First-principles data

| crystal | case | method | remark | result |
|---|---|---|---|---|
| SiCl$_{3}$CH$_{3}$/CoSi$_{2}$(110) with mixed Co/Si termination | - | detailed balance with unit sticking on optB88-vdW//rev-vdW-DF2 | the same calculation in rev-vdW-DF2 missed its lab check on binding energies | log10 of the desorption rate constant in s⁻¹ at 200 °C 10.5; log10 of the desorption rate constant in s⁻¹ at 300 °C 11.4; log10 of the desorption rate constant in s⁻¹ at 400 °C 12.0 |
| a-InGaZnO$_{4}$ | O atom (bonded to 1 In, 1 Ga and 1 Zn; 3.02 Å from the defect) at interstitial H (charge -1; as H on metal; nearest metals In at 1.8 Å, In at 2.2 Å, Zn at 2.4 Å, Ga at 3.1 Å and Ga at 3.3 Å) | LAK on r2SCAN geometries | such values missed their lab check; a learned potential made the glass; usually not the lowest form at this charge; includes a lasting rearrangement of the glass | electric quadrupole coupling constant C_Q of the O-17 nucleus 4.86 MHz |